Calculated properties

Calculations on Ti<sub>2</sub>NbRuN<sub>4</sub> (titanium niobium ruthenium nitride) (P-6m2, hexagonal) with DFT (r2SCAN) yield a DOS within ~0.2 eV of E<sub>F</sub> of 0.501 states/eV per atom.
With AM05, we obtain for intermetallic ZrAgAl (Imma, orthorhombic) a DOS within ~0.2 eV of E<sub>F</sub> of 1.192 states/eV per atom.
With hybrid DFT (HSE06), we obtain for CrW<sub>3</sub>C<sub>2</sub>N<sub>2</sub> (P3m1, trigonal) a DOS within ~0.2 eV of E<sub>F</sub> of 0.284 states/eV per atom, a G<sub>H</sub> of 287.9 GPa, a VRH-averaged elastic modulus E of 699.4 GPa, a c<sub>11</sub> of 741.4 GPa, a c<sub>12</sub> of 198.5 GPa and a c<sub>13</sub> of 228.6 GPa.
With DFT (r2SCAN), we obtain for intermetallic CdMnAu<sub>2</sub> (Fm-3m, cubic) a DOS within ~0.2 eV of E<sub>F</sub> of 0.339 states/eV per atom, a ⟨v<sub>F</sub>⟩ of 10.85 10⁵ m/s, a spin polarisation of the electronic states near the Fermi level of -24.14 %, a G<sub>H</sub> of 23.47 GPa, a VRH-averaged elastic modulus E of 65.85 GPa and a c<sub>11</sub> of 119.6 GPa.
Calculations on cubic perovskite LaCuO<sub>3</sub> (P = 16 GPa) with DFT (LDA) yield a DOS within ~0.2 eV of E<sub>F</sub> of 0.201 states/eV per atom.
Calculations on intermetallic Sr<sub>2</sub>LiAl<sub>7</sub> (P-4m2, tetragonal) with DFT (LDA) (remark: doubtful) yield a DOS within ~0.2 eV of E<sub>F</sub> of 0.328 states/eV per atom.
With DFT (PBEsol), we obtain for Zr<sub>4</sub>ZnSnC<sub>2</sub> (zirconium zinc tin carbide) (P-6m2, hexagonal) a DOS within ~0.2 eV of E<sub>F</sub> of 0.582 states/eV per atom.
Calculations on WRu2Pt (Amm2) (-1% biaxial strain in the (001) plane) with hybrid DFT (HSE06) yield a DOS within ~0.2 eV of E<sub>F</sub> of 0.431 states/eV per atom.
With r2SCAN+D3(BJ), we obtain for V2MoTe6 (C2/m) (remark: doubtful) a DOS within ~0.2 eV of E<sub>F</sub> of 0.348 states/eV per atom.
Calculations on intermetallic CrRh (Pmma, orthorhombic) with SCAN yield a DOS within ~0.2 eV of E<sub>F</sub> of 0.982 states/eV per atom and a ⟨v<sub>F</sub>⟩ of 3.565 10⁵ m/s.
Calculations on intermetallic ZrHf<sub>4</sub>Co (P4/mmm, tetragonal) (uniaxial strain ∥ [001]: -2.4%) with DFT (PBEsol) yield a DOS within ~0.2 eV of E<sub>F</sub> of 1.050 states/eV per atom and a uniaxial stress σ (positive in tension) of -2.259 GPa.
With HLE17, we obtain for Ca<sub>2</sub>IrO<sub>4</sub> (calcium iridium oxide) (I4/mmm, tetragonal) a DOS within ~0.2 eV of E<sub>F</sub> of 0.570 states/eV per atom.